{"compound": "the reaction Zr(CH3)2Cp2* + H* → Zr(CH3)2(Cp)* + CpH* on Si-terminated ZrSi2(021) (axes c < a < b)", "method": "RPBE//rev-vdW-DF2", "remark": "this method puts whole depositions too far uphill", "reaction energy (each species adsorbed separately) [eV]": 0.36}
{"compound": "cubic LiF", "space_group": "No. 225", "system": "under (111)[11-2] shear, all other stress components relaxed", "method": "r²SCAN", "remark": "past the first instability in r2SCAN", "volume change (at 21% shear strain) [%]": 5.1, "volume change (at 24.5% shear strain) [%]": 7.0, "volume change (at 28% shear strain) [%]": 9.1, "volume change (at 31.5% shear strain) [%]": 11.3, "volume change (at 35% shear strain) [%]": 13.7, "volume change (at 38.5% shear strain) [%]": 16.2}
{"compound": "Si(001)-2×1 with adsorbed H on all spectator sites", "system": "band of the symmetric As-H stretch of AsH2 bonded to Ge (one mode per cell) at the reacting site after the step AsH3(g) → AsH2* + H* (at the two atoms of one dimer (bare Ge and bare Ge)), cell covering 2.4 square nanometres", "method": "GGA-PBEsol", "remark": "not checked against measurements; the product may have lower forms", "infrared intensity (per cell, field normal to the surface) [km/mol]": 0.1}
{"compound": "an O vacancy with added H near the interface of amorphous Al2O3 on amorphous SiO2", "system": "5.2 Å into the amorphous Al2O3 from interface 1", "method": "TASK", "remark": "one site in one model; shallow levels aren't counted; the passivant doesn't stay bonded at the defect; includes a wider rearrangement of the stack; its depth differs with its charge", "stable charge with the Fermi level at the VBM of amorphous Al2O3 [e]": 3, "stable charge with the Fermi level at the CBM of amorphous Al2O3 [e]": -1}
{"compound": "gas-phase oxidative addition Rh(EtCp) + H2S → RhH(EtCp)(SH)", "method": "ωB97X-D3(BJ)", "reaction entropy at 298 K and 1 bar [J/(mol K)]": -171.6, "zero-point contribution to the reaction enthalpy [kJ/mol]": 11.3}
{"compound": "uncovered (110) face of molybdenum", "system": "gain peak (mostly the symmetric stretch of H bonded to Mo and Si) in the infrared difference spectrum (after less before, reacting groups only, field normal to the surface, 20 cm-1 line width) of the step SiH3(NiPr2) → SiH3* + NiPr2*, cell covering 1.1 square nanometres", "method": "r2SCAN+rVV10", "remark": "not checked against measurements; the product may have lower forms", "infrared intensity gained (per cell, as that of one line of the same height) [km/mol]": 13}
{"compound": "V_O with added N near the a-Al2O3/a-InGaZnO4 interface", "system": "6.4 Å into the a-InGaZnO4 from interface 1", "method": "r²SCAN", "remark": "one site in one model; one charge is only metastable; the glass itself may hold the carrier; the passivant doesn't stay bonded at the defect; includes a wider rearrangement of the stack; the same calculation in HSE06 missed its lab check", "transition level above valence band of amorphous InGaZnO4 (+4/+3) [eV]": -0.45}
{"compound": "amorphous multicomponent oxide with In, Ga and Zn cations in a mole ratio of 1:1:2", "system": "O atom (bonded to 1 In and 3 Zn; 2.96 Å from the defect) at an O vacancy (charge +2; the missing O was bonded to 2 In and 1 Ga; nearest metals In at 2.3 Å, In at 2.3 Å, Ga at 3.2 Å, Ga at 3.3 Å and Ga at 3.3 Å)", "method": "HSE06 on r2SCAN geometries", "remark": "such values missed their lab check; a learned potential made the glass; includes a lasting rearrangement of the glass", "quadrupole coupling C_Q of ¹⁷O [MHz]": -3.56}